First-principles data

Calculations on the ligand transfer O* + BF3 → O-BF2* + F*, which hands F to a top Y atom (originally bonded to 5 O) on clean bixbyite Y₂O₃(111) (1.94 nm² cell) with ωB97M-V//r2SCAN+rVV10 (remark: not checked against measurements; the ligand ends on another atom) yield an activation energy from the adsorbed state of 0.48 eV, an energy of the transition state relative to the isolated reactants of -2.49 eV and an E_a,rev of 0.52 eV. Calculations on solid C3H6AsN (SMILES C[As](C)C#N) (molecular crystal, space group P-1, 2 formula units per primitive cell) with r2SCAN-D4//rev-vdW-DF2 (remark: the same calculation in rev-vdW-DF2 missed its lab check on differences between like compounds; melting and decomposition are ignored; the crystal's vibrations may need more k-points) yield a base-10 logarithm of the vapor pressure in Pa at -25 °C of 0.8, a base-10 logarithm of the vapor pressure in Pa at 25 °C of 3.1, a base-10 logarithm of the vapor pressure in Pa at 75 °C of 4.8 and a temperature giving 1 Torr saturation vapor pressure over the solid of 274 K.